Simulation summary

compound; space group; system; method; remark; A_iso(²⁵Mg) [MHz]; dipolar hyperfine constant b(²⁵Mg) with A∥ = a + 2b [MHz]
MgO; Fm-3m; Mg monovacancy (VMg), charge +2, spin 2, about D4h symmetry, nucleus: Mg with 6 O at 2.06 to 2.13 Å, 2.13 Å from the atom with the most spin, mean of 4 alike; DD-PBE0 on HSE06 geometries; "HSE06, which gave the structure, may spread the hole too far; the isotropic part lacks core polarization"; 0.93; 0.06
β-Si₃N₄; -; substitutional Mg on the Si site (MgSi), charge -1, spin 1/2, about Cs symmetry, nucleus: Mg with 4 N at 1.93 to 2.01 Å, part of the defect, 2.01 Å from the atom with the most spin; r²SCAN on HSE06 geometries; the isotropic part lacks core polarization; 2.60; -0.14
α-quartz SiO2; P3221; Mg on Si's site next to a vacancy of O, charge +1, spin 1/2, about C1 symmetry, nucleus: Mg with 3 O at 1.80 to 1.96 Å, part of the defect, 1.96 Å from the atom with the most spin; hybrid DFT (HSE06); "HSE06, which gave the structure, may spread the hole too far; the isotropic part lacks core polarization"; 3.50; -0.30
cubic In₂O₃; -; substitutional Mg on the In site (MgIn), charge 0, spin 1/2, on the In site with 6 O at a mean 2.19 Å, about C2 symmetry, nucleus: Mg with 6 O at 2.09 to 2.17 Å, part of the defect, 2.09 Å from the atom with the most spin; r²SCAN on HSE06 geometries; "a lower, rearranged state exists; the isotropic part lacks core polarization"; 3.72; 0.14